Computed values

Task: estimate the r²SCAN+SOC result for PtVSSe3 (P3m1).
Answer: density of states N(E) averaged over approximately EF ± 0.2 eV 0.454 states/eV per atom, maximum spin magnetic moment on a single atom 1.577 μB and magnitude of the largest atomic orbital magnetic moment 0.045 μB

Task: estimate the HISS result for CBr4N2S3 (Pna2_1) (P = 3 GPa).
Answer: theoretical Eg^dir 2.432 eV and reciprocal of the direction-averaged inverse hole effective mass 1.898 m_e